Computed values

We ran r²SCAN on the rubidium hafnium fluoride Rb<sub>2</sub>HfF<sub>6</sub> (Fm-3m) and found that its calculated E<sub>gap</sub> is 8.12 eV.